Within HSE06, C₁₄H₁₂O₃ [P1̄, #2] is found to have a calculated band-gap energy of 4.04 eV. ZrTa₂C₃ [Immm, #71] was studied in r2SCAN, where its interband ε2 at 3 eV equals 5.6 and its interband ε2 at 5 eV equals 14. Within r2SCAN, ScHfTa2C4 [P2/m] is found to have an abs(CQ) for Hf of 217 MHz and a frequency of the uppermost Hf NQR line of 46.4 MHz. Fe3Co4Zn [P4/mmm] was studied in r2SCAN, where its iron 3d occupation number per atom equals 6.7, its centroid of the occupied Fe 3d PDOS (EF = 0) equals -3.02 eV, its cobalt 3d occupation number per atom equals 7.9, its centroid of the occupied Co 3d PDOS (EF = 0) equals -2.28 eV, its zinc 3d occupation number per atom equals 9.9 and its centroid of the occupied Zn 3d PDOS (EF = 0) equals -7.25 eV. Mg₇Zn₃ [C2/m, #12] was studied in r2SCAN, where its shortest Mg–Zn distance equals 2.73 Å. GdTa₆Cl₁₈ [R3̄, #148] was studied in r2SCAN+rVV10, where its formation enthalpy equals -1.77 eV atom⁻¹. Pu₂Mo₃Si₄ [P2₁/c, #14] was studied in r2SCAN, where its N(EF) including spin-orbit coupling equals 0.83 per eV per atom. Within r2SCAN, YbAu₂Si₂ [I4/mmm, #139] is found to have a G-modulus of 41.2 GPa, an elastic modulus of 110 GPa, a Poisson's coefficient ν of 0.34, a density ρ of 11.2 g/cm^3, an inverse volume compressibility of 111 GPa and an elastic anisotropy (universal index) of 0.63. C₁₈H₈CuF₄N₂O₄ [P1̄, #2] was studied in r2SCAN+rVV10, where its magnetic moment at the Cu site equals 0.66 Bohr magnetons. Cs₂SeBr₂Cl₄ [I4/mmm, #139] was studied in r2SCAN+rVV10, where its E_hull equals 3 meV per atom, its energy of cohesion equals 2.72 eV atom⁻¹ and its density ρ equals 3.85 g/cm^3. CoGa₂ [Fddd, #70] was studied in r2SCAN, where its unscreened Drude plasma frequency ħω_p equals 3.90 eV, its minimum unscreened plasma energy over polarizations equals 3.32 eV, its lowest plasmon frequency equals 15.70 eV, its solar absorptance at zero transmittance equals 48 %, its visible light transmission (VLT) through a 10 nm film equals 36 % and its hyperbolic window width equals 0.00 eV. LaRu2CP [Cmcm] was studied in r2SCAN, where its principal EFG component Vzz at the La site equals -5.02 ×10²¹ V/m², its EFG asymmetry parameter η at the La site equals 0.60, its abs(CQ) for La equals 25.0 MHz, its frequency of the uppermost La NQR line equals 5.16 MHz, its principal EFG component Vzz at the Ru site equals 4.44 ×10²¹ V/m² and its EFG asymmetry parameter η at the Ru site equals 0.80.